DFT results

compound, system, functional, remark, "EB(Ru 3d5/2) (EF = 0, calibrated to one experimental line) [eV]", Ru 3d5/2 binding energy shift relative to the substrate peak [eV]
"Ru(0001), with a quarter layer of O in hcp hollows (2×2)", "surface Ru atom (bonded to 9 Ru, and to Br of the adsorbate; 1.2 Å below the adsorbate-free surface's top heavy atom) beside reacted Br2 (split into 2 × Br (on Ru)), coverage 0.99 per nm²", RPBE ΔSCF on r2SCAN+rVV10 geometries, other products may be lower, 279.57, -0.42